First-principles data

formula, symmetry, system, method, remark, work function [eV], expt.
monoclinic FePtGeSi(100) surface, "P21, monoclinic", d_slab = 9.4 Å, DFT-PBE, doubtful, 4.66, -
trigonal Te, P3121, "(0001) surface, 7.9 Å film", DFT-PBE, -, 4.57, "Te (hexagonal, P3121): work function = 4.95 eV"
D019 Ni3Sn(0001) surface, -, d_slab = 8.4 Å, DFT-PBEsol, -, 4.85, -
bcc In(111) surface, -, d_slab = 6.6 Å, DFT-PBEsol, -, 3.91, In (phase not stated): work function = 4.12 eV (polycrystal or average over low-index faces)
NbSSe, R3m, "sheet, 2 layers", PBE+D3(BJ), doubtful, 5.63, -
Ti2AgIn, P4mm, "(110) surface, 9.3 Å film", DFT (LDA), -, 4.36, -
eta-Hf3N2(11-20) surface, "R-3m, rhombohedral", d_slab = 9.7 Å, DFT-PBE, -, 3.25, -
trigonal AgInSn(11-20) surface, "P3m1, trigonal", d_slab = 5.1 Å, DFT-PBE, -, 4.10, -
orthorhombic CoNiGe2(010) surface, "Pmc21, orthorhombic", d_slab = 11.9 Å, DFT (LDA), -, 4.44, -
Al, Fm-3m, "(001) surface, 6.1 Å film", DFT-PBE, -, 4.34, "work function = 4.41 eV (fcc, (001) face)"
orthorhombic Ca2CuO3(001) surface, "Immm, orthorhombic", d_slab = 6.0 Å, optB88-vdW, -, 2.79, -
monoclinic CuP2(110) surface, "P21/c, monoclinic", d_slab = 10.6 Å, r2SCAN+D3(BJ), -, 4.75, -